Calculated properties

| Formula | Space group | System | Method | Result | experimental value |
|---|---|---|---|---|---|
| Ge1 Mg1 P2 | Fdd2 | - | evGW0@r2SCAN | calculated VBM–CBM gap 2.2 eV | Ge1 Mg1 P2 (sphalerite, F-43m): band gap 2.0 eV |
| Sb1 U1 | P63/mmc | NiAs-type starting geometry | PET-OMat-S (machine-learned potential) | E_form -0.1 eV atom⁻¹ | Sb1 U1 (Fm-3m): formation enthalpy -138.5 kJ/mol (298.15 K, direct reaction calorimetry) |
| Ca1 F6 In1 | Fm-3m | ε_biax = +3% in the (001) plane | PBEsol | atomic volume 21 Å^3/atom | - |
| Ba2CuInO3S | P4/nmm | - | MN15 | calculated VBM–CBM gap 3.4 eV | - |